First-principles data

Compound & Space group & System & Functional & Remark & Result \\
\hline
xenotime YPO4 & I41/amd & on the lattice of LuPO4 & PBEsol & - & average nearest-neighbor distance 1.660 Å; mean Y-site bond distance (CN = 8) 2.302 Å \\
NiInF5 & Cmcm & - & PBE+U & - & maximum site-projected spin moment 1.860 Bohr magnetons \\
SnPbF$_8$ & - & nanosheet & HSEsol & - & electron affinity χ 7.60 eV \\
GeSc$_2$Te$_4$ & - & nanosheet & LDA & doubtful & work function 5.29 eV \\